Q: What does PET-OMat-S (machine-learned potential) give for KTlI2 in P4/mmm?
A: The mean atomic volume is 40.2 A^3/atom.